Calculated properties

| Compound | Symmetry | System | Theory | Result |
|---|---|---|---|---|
| MnF3 | C2/c | double counting: following, bands: r2scan, kelvin: 600 | r2SCAN+DMFT at 600 K, paramagnetic | paramagnetic DFT+DMFT gap 2.4 eV; maximum single-axis long-lived local moment of the paramagnetic phase from DMFT 3.92 Bohr magnetons |
| Ni2O3 | R-3 | double counting: following, bands: r2scan, kelvin: 600 | r2SCAN+DMFT at 600 K, paramagnetic | paramagnetic DFT+DMFT gap 1.2 eV; maximum single-axis long-lived local moment of the paramagnetic phase from DMFT 1.74 Bohr magnetons; largest equal-time local moment ⟨m_z²⟩^(1/2) from dynamical mean-field theory (DMFT) 1.83 Bohr magnetons |
| V3MgSi2O8 | R-3m | double counting: following, bands: pbesol, kelvin: 600 | PBEsol+DMFT at 600 K, paramagnetic | paramagnetic DFT+DMFT gap 2.6 eV; maximum single-axis long-lived local moment of the paramagnetic phase from DMFT 2.88 Bohr magnetons; largest equal-time local moment ⟨m_z²⟩^(1/2) from dynamical mean-field theory (DMFT) 2.97 Bohr magnetons |
| MoAl3O6 | Ia-3 | double counting: following, bands: r2scan, kelvin: 600 | r2SCAN+DMFT at 600 K, paramagnetic | paramagnetic DFT+DMFT gap 2.7 eV; maximum single-axis long-lived local moment of the paramagnetic phase from DMFT 2.82 Bohr magnetons; largest equal-time local moment ⟨m_z²⟩^(1/2) from dynamical mean-field theory (DMFT) 2.97 Bohr magnetons |
| NiGeB2O6 | R-3 | double counting: following, bands: pbesol, kelvin: 600 | PBEsol+DMFT at 600 K, paramagnetic | paramagnetic DFT+DMFT gap 5.3 eV; maximum single-axis long-lived local moment of the paramagnetic phase from DMFT 1.89 Bohr magnetons; largest equal-time local moment ⟨m_z²⟩^(1/2) from dynamical mean-field theory (DMFT) 1.92 Bohr magnetons |
| orthorhombic VCaO3 | - | double counting: following, bands: r2scan, kelvin: 600 | r2SCAN+DMFT at 600 K, paramagnetic | paramagnetic DFT+DMFT gap 0.0 eV; maximum single-axis long-lived local moment of the paramagnetic phase from DMFT 0.59 Bohr magnetons; largest equal-time local moment ⟨m_z²⟩^(1/2) from dynamical mean-field theory (DMFT) 1.55 Bohr magnetons |
| RuYSr3O6 | R-3c | double counting: following, bands: pbesol, kelvin: 600 | PBEsol+DMFT at 600 K, paramagnetic | paramagnetic DFT+DMFT gap 1.0 eV; maximum single-axis long-lived local moment of the paramagnetic phase from DMFT 0.91 Bohr magnetons; largest equal-time local moment ⟨m_z²⟩^(1/2) from dynamical mean-field theory (DMFT) 1.41 Bohr magnetons |
| CoGeS3 | C222_1 | double counting: following, bands: pbesol, kelvin: 600 | PBEsol+DMFT at 600 K, paramagnetic | paramagnetic DFT+DMFT gap 2.0 eV; maximum single-axis long-lived local moment of the paramagnetic phase from DMFT 2.75 Bohr magnetons; largest equal-time local moment ⟨m_z²⟩^(1/2) from dynamical mean-field theory (DMFT) 2.80 Bohr magnetons |
| In2CrO5 | Pnma | double counting: following, bands: r2scan, kelvin: 600 | r2SCAN+DMFT at 600 K, paramagnetic | paramagnetic DFT+DMFT gap 0.0 eV; maximum single-axis long-lived local moment of the paramagnetic phase from DMFT 1.87 Bohr magnetons; largest equal-time local moment ⟨m_z²⟩^(1/2) from dynamical mean-field theory (DMFT) 2.30 Bohr magnetons |
| VB2O4 | P21 | double counting: following, bands: r2scan, kelvin: 600 | r2SCAN+DMFT at 600 K, paramagnetic | paramagnetic DFT+DMFT gap 4.2 eV; maximum single-axis long-lived local moment of the paramagnetic phase from DMFT 2.96 Bohr magnetons; largest equal-time local moment ⟨m_z²⟩^(1/2) from dynamical mean-field theory (DMFT) 3.01 Bohr magnetons |
| CaFe(CO3)2 | P-1 | double counting: following, kelvin: 600 | PBEsol+DMFT at 600 K, paramagnetic | paramagnetic DFT+DMFT gap 3.2 eV; maximum single-axis long-lived local moment of the paramagnetic phase from DMFT 3.90 Bohr magnetons; largest equal-time local moment ⟨m_z²⟩^(1/2) from dynamical mean-field theory (DMFT) 3.88 Bohr magnetons |
| VAlBO4 | Pnma | double counting: following, bands: r2scan, kelvin: 600 | r2SCAN+DMFT at 600 K, paramagnetic | paramagnetic DFT+DMFT gap 4.4 eV; maximum single-axis long-lived local moment of the paramagnetic phase from DMFT 3.00 Bohr magnetons |